Simulation summary

Ti2ZrNi (P4/mmm) by vdW-DF-cx => formation enthalpy -0.19 eV atom⁻¹
V-Ni-Pd compound V2Ni3Pd (No. 25) by r²SCAN+rVV10 (remark: doubtful: it includes the strain energy of another functional's geometry) => formation enthalpy -0.21 eV atom⁻¹
TiVCN (P4mm) by MACE-MPA-0 (machine-learned potential) => formation enthalpy -1.08 eV atom⁻¹
Cu3AsS4 (No. 215) by SOGGA => formation enthalpy -0.21 eV atom⁻¹ [measured: Cu3AsS4 (enargite, Pmn21): formation enthalpy -179 kJ/mol (298.15 K)]